First-principles data

Crystal; Symmetry; System; observed; Functional; Remark; Formation energy [eV/atom]
ordered HfSe1.5S0.5; Cm; freestanding sheet, 1-layer slab; -; PBE+D3(BJ); -; -1.32
CoCu3Al2; R-3m; -; -; PET-OMat-S (machine-learned potential); -; 0.20
MoSTe; Cm; freestanding sheet, 1-layer slab; -; DFT (LDA); doubtful: it includes the strain energy of another functional's geometry; -0.61
Mg3TeO6; R-3; -; -; rSCAN; doubtful: it includes the strain energy of another functional's geometry; -2.42
CoCrS2Br2; Pmm2; freestanding sheet, 1-layer slab; -; rVV10; -; -0.67
ordered Hf0.25Zr0.5Ti1.25N; Amm2; -; -; DFT (r2SCAN); doubtful: it includes the strain energy of another functional's geometry; -1.42
BeGeAs2; R3m; -; -; PBE+rVV10L; doubtful: it includes the strain energy of another functional's geometry; -0.11
In3PAsSb; Imm2; -; -; PBE+D3(BJ); doubtful: it includes the strain energy of another functional's geometry; -0.11
In6P5As; R3; -; -; DFT (r2SCAN); doubtful: it includes the strain energy of another functional's geometry; -0.36
NaBiO3; R-3c; -; -; SevenNet-l3i5+D3(BJ) (machine-learned potential); -; -1.19
MoSeTe; P63mc; -; -; PBE+D3(BJ); -; -0.45
Cd3WN4; Pmn21; -; -; PET-OMat-S (machine-learned potential); -; -0.02
HfTaMoNb2C5; Imm2; -; -; LAK; doubtful: it includes the strain energy of another functional's geometry; -0.58
ZrSnS4; P2/m; freestanding sheet, 1-layer slab; -; PET-OMat-S+D3(BJ) (machine-learned potential); -; -0.96
CdZnSe2; R3m; -; -; PET-OMat-S+D3(BJ) (machine-learned potential); -; -0.58
CoPdGeSi; P21; -; -; MACE-MPA-0 (machine-learned potential); -; -0.33
ordered Ge0.5Sn0.5Si2N4; Pm; -; -; MACE-MPA-0 (machine-learned potential); -; -0.69
GeSc2SeTe3; Imm2; -; -; optB86b-vdW; doubtful: it includes the strain energy of another functional's geometry; -0.92
Sn3Si2GeO12; P2; -; -; DFT-PBEsol; doubtful: it includes the strain energy of another functional's geometry; -1.79
SnBiSbTe4; R3m; freestanding sheet, 1-layer slab; -; rev-vdW-DF2; -; -0.14
ordered GaSb0.75P0.25; P-43m; -; -; PET-OMat-S (machine-learned potential); -; -0.17
ordered Sn0.25Si0.75; I-42d; -; -; DFT (LDA); -; 0.27
CaCr2O4; Fd-3m; -; CaCr2O4 (phase not stated): formation enthalpy -1830 kJ/mol (298 K); DFT-PBEsol; -; -2.31
ordered Si0.5Ge1.5N2O; P1; -; -; DFT-PBE; doubtful: it includes the strain energy of another functional's geometry; -0.75